DFT results

crystal & symmetry & case & functional & result \\
\hline
Cs2LiIrC6N6 & Fm-3m & neutral Cs vacancy, 32-atom supercell & DFT-PBEsol & mean outward displacement of first-shell atoms from the defect site 0.031 angstrom; largest displacement of a host atom 0.101 angstrom \\
Cd5ZnP2As2 & Cmmm & - & PET-OMat-S (machine-learned potential) & B0 30 GPa \\